Computed values

(111)-oriented silicon in which every top surface atom carries one H atom, etch step (*Si)GeH2(OH) + HF(g) + H2O(g) → *SiH + GeH2F(OH)(g) + H2O(g) (HF breaking the last Ge-Si back bond, with H2O as the proton's relay), computational cell spanning 1.15 nm² in the surface plane by r2SCAN+rVV10 (remark: the reference surface relaxed to a lower form; the saddle covers only part of the step) -> barrier ZPE correction (referenced to the adsorbed initial state) -0.03 eV, ZPE correction to the transition-state energy relative to the separated reactants 0.16 eV